Computed values

PBEsol predicts that the band of the Si-H stretch of SiH bonded to Ge and two Si (one mode per cell) beside the reacting site before the step Si2H6(g) → Si2H5* + H* (at two bonded surface atoms (bare Si and bare Ge)) on otherwise H-passivated (110) surface of Si (1.3 nm² surface cell) has a mean length of the bonds involved in the stretch of 1.512 Å.